Simulation summary

| Crystal | Space group | Case | Method | Result |
|---|---|---|---|---|
| MoCoGe4 | No. 26 | - | DFT (LDA) | density of states within about 0.4 eV of the Fermi energy 0.435 states/eV per atom |
| BeZnS2 | - | (010) slab, approx. thickness: 7 Å, orientation: {110} (parent cubic basis), substitution: Se for outermost S | DFT-PBEsol | E_vac − E_CBM 3.29 eV |
| YFePdSi2 | No. 119 | (100) surface plane, thickness t = 9.9 Å | HISS | calculated energy band gap 0.00 eV |
| Pd6Au2Ag | C2/m | (001) surface, 7.9 Å film | DFT-HSE06 | density of states within about 0.2 eV of the Fermi energy 0.632 states/eV per atom |
| BaSrHgBi2 | No. 36 | - | DFT-r2SCAN | formation energy -0.89 eV per atom |
| Tl4CdHgSi2Te8 | P-42m | - | PET-OMat-S (machine-learned potential) | volume per atom 33.4 Å^3/atom |
| TaPtSe5 | No. 63 | free-standing 2D crystal, 2L | MS-B86bl | density of states within about 0.2 eV of the Fermi energy 0.218 states/eV per atom |
| Ta5Fe | No. 123 | - | DFT-HSE06 | magnetic moment per atom 0.10 μ_B/atom |